formula; space group; system; theory; DMFT plasma frequency from the optical conductivity below 0.5 eV [eV]
orthorhombic AlFeNb; Amm2; double counting: fixed, kelvin: 600, wavelength: 633; r2SCAN+DMFT at 600 K with a fixed double counting, paramagnetic, from the conductivity under 0.5 eV; 4.04